fluorinated (-111) face of monoclinic-phase HfO2 carrying 18.3 fluorine atoms per square nanometer, surface Hf atom (bonded to 4 F and 4 O; 2.2 Å below the adsorbate-free surface's top heavy atom) beside intact adsorbed EtCOOH, adsorbed at a surface density of 0.76 × 10¹⁴ per cm² by PBEsol ΔSCF on r2SCAN+rVV10 geometries (remark: its lab check passed, but had no case like this; the surface is metastable, as it has a lower form; its calibration, in a metal, may not carry over; a bond of the surface opens; less sure for a transition metal in a compound) => Hf 4f7/2 core-level binding energy (CLBE, from the surface's pre-adsorption vacuum level, aligned to one measured peak) 24.18 eV